Simulation summary

[ωB97M(2) with measured sublimation enthalpies] the reaction Co(acac)2(g) + 6 O2(g) → Co(s) + 6 CO2(g) + 4 CO(g) + 7 H2(g), acac: acetylacetonate (remark: the same calculation in ωB97M-V missed its lab check): reaction enthalpy at 298 K = -20.57 eV
[r²SCAN on HSE06 geometries] α-quartz SiO2 (P3221), Sn on Si's site next to interstitial Cu, charge +2, spin 1/2, about C1 symmetry, nucleus: O with 2 Si at 1.62 to 1.65 Å, 2.58 Å from the atom with the most spin (remark: in a test radical the isotropic part was over 25% off the all-electron value): isotropic ¹⁷O hyperfine coupling a = -10.6 MHz, axial ¹⁷O hyperfine coupling b (A∥ = a + 2b) = -3.10 MHz
[PBEsol on HSE06 geometries] m-zirconium oxide, La–vacancy complex (La_Zr–Vac_O), charge -2, spin 1/2, on the O site with 3 Zr at a mean 2.09 Å, about C1 symmetry, nucleus: Zr with 7 O at 2.06 to 2.26 Å, 3.55 Å from the atom with the most spin (remark: hardly checked against measurements for such a metal; the orbital term is left out, and may be large; the isotropic part lacks core polarization): axial ⁹¹Zr hyperfine coupling b (A∥ = a + 2b) = -0.66 MHz
[PBEsol] GaAs(110) slab with a single H adsorbed on every top-layer As and a single OH on every top-layer Ga, band of the Ga-O stretch of OH bonded to Ga (3 modes per cell) at the reacting site after the step O-H* + SiMe3(NMe2) → O-SiMe3* + HNMe2, 1.4 nm² cell (remark: not checked against measurements; the product may have lower forms): infrared intensity (per cell, field normal to the surface) = 32 km/mol